DFT results

r2SCAN predicts that AlGaSc2N4 (P3m1) has an electron effective mass of 0.30 electron masses.

PBEsol gives Al2In2PSb2As (C2) a volume of 27.6 Å³ per atom.